Calculations on CH3CCH* → CH2CCH* + H* on η2-CuAl(001) (Al/Cu-terminated, axis convention b < c < a) with harmonic transition-state theory on optB88-vdW//rev-vdW-DF2 (remark: the same calculation in rev-vdW-DF2 missed its lab check on barriers; the barrier may be too low, as DFT didn't follow the whole path) yield a log10 of the forward rate constant in s⁻¹ (200 °C) of 1.4, a log10 of the forward rate constant in s⁻¹ (300 °C) of 3.4, a log10 of the forward rate constant in s⁻¹ (400 °C) of 4.7, a log10 of the backward rate constant in s⁻¹ (300 °C, per site at unit coverages) of 5.2 and a log10 of the reaction probability per collision from the gas (300 °C) of 0.0.

Calculations on the reaction ZrCp2Cl2* + H* → ZrCp2Cl* + HCl* on Al-terminated D023-ZrAl3(110) with harmonic transition-state theory on optB88-vdW//rev-vdW-DF2 (remark: the same calculation in rev-vdW-DF2 missed its lab check on barriers; the path's real top is probably higher; only an estimate, as no saddle converged) yield a log10 of the forward rate constant in s⁻¹ (200 °C, per site at unit coverages) of -4.7, a log10 of the forward rate constant in s⁻¹ (300 °C, per site at unit coverages) of -1.5, a log10 of the forward rate constant in s⁻¹ (400 °C, per site at unit coverages) of 0.7 and a log10 of the backward rate constant in s⁻¹ (300 °C, per site at unit coverages) of 9.1.

With harmonic transition-state theory on RPBE//rev-vdW-DF2, we obtain for the reaction AlH2(Me-amd)* → AlH(Me-amd)* + H* on Al-terminated NiAl(100) (Me-amd: N,N'-dimethylacetamidinate) a log10 of the forward rate constant in s⁻¹ (200 °C) of 8.2, a log10 of the forward rate constant in s⁻¹ (300 °C) of 9.2, a log10 of the forward rate constant in s⁻¹ (400 °C) of 9.8, a log10 of the backward rate constant in s⁻¹ (300 °C, per site at unit coverages) of 8.7 and a log10 of the reaction probability per collision from the gas (300 °C) of 0.0.

With harmonic transition-state theory on rev-vdW-DF2, we obtain for the step in which adsorbed cyclo[CH2CH2CH2CH2CH2CH] gives up H to the Si/Ti-terminated TiSi2(131) surface of the C54 phase (axes a < b < c), leaving cyclo[CH2CH2CH2CH2CHCH]* (remark: this method missed its lab check on barriers) a log10 of the forward rate constant in s⁻¹ (200 °C) of 6.9, a log10 of the forward rate constant in s⁻¹ (300 °C) of 8.1, a log10 of the forward rate constant in s⁻¹ (400 °C) of 9.0 and a log10 of the backward rate constant in s⁻¹ (300 °C, per site at unit coverages) of 10.3.